DFT results

Task: estimate the HSEsol result for Cd1 In1 Pd10 in No. 12 (remark: doubtful).
Answer: D(E) averaged from about 0.4 eV below to about 0.4 eV above EF 0.563 states/eV per atom

Q: What does DFT-PBEsol give for Ti3W3Ge2Si in P-62m?
A: The D(E) averaged from about 0.4 eV below to about 0.4 eV above EF is 0.744 states/eV per atom, the Hill shear modulus is 87.62 GPa, the E_VRH is 229.3 GPa, the c11 is 328.8 GPa, the c12 is 165.8 GPa and the c13 is 133.4 GPa.

Task: estimate the DFT-PBEsol result for C2 Mo2 Si1 Ti1 in No. 194.
Answer: D(E) averaged from about 0.4 eV below to about 0.4 eV above EF 0.549 states/eV per atom, Hill shear modulus 137.4 GPa, E_VRH 350.6 GPa, c11 411.2 GPa, c12 174.7 GPa and c13 195.5 GPa

Q: What does DFT (LDA) give for Nb2CSeTe in Cm?
A: The D(E) averaged from about 0.4 eV below to about 0.4 eV above EF is 0.280 states/eV per atom.

Q: What does LDA (VWN) give for Pd1 Si1 Zr1 in No. 187?
A: The D(E) averaged from about 0.4 eV below to about 0.4 eV above EF is 0.466 states/eV per atom.

Q: What does DFT-PBEsol give for Ca2 Co1 Ni2 in No. 12 (remark: not the ground state)?
A: The D(E) averaged from about 0.4 eV below to about 0.4 eV above EF is 1.055 states/eV per atom, the Hill shear modulus is 37.68 GPa, the E_VRH is 96.75 GPa, the ω_max(Γ) of the simulation cell is 268.7 cm^-1, the highest spin moment of any atom is 1.032 μB and the Poisson's ratio from the Hill-averaged bulk and shear moduli is 0.284.

Task: estimate the r²SCAN+D3(BJ)-ATM result for Al2 Rh1 Ru2 Ti1 in No. 10.
Answer: D(E) averaged from about 0.4 eV below to about 0.4 eV above EF 0.399 states/eV per atom

Q: What does DFT (r2SCAN) give for Ba3 Fe1 Nb2 O9 in No. 164?
A: The D(E) averaged from about 0.4 eV below to about 0.4 eV above EF is 0.130 states/eV per atom, the spin polarisation near the Fermi level is -97.98 %, the c11 is 197.9 GPa, the c12 is 121.6 GPa, the c13 is 116.5 GPa and the c33 is 271.2 GPa.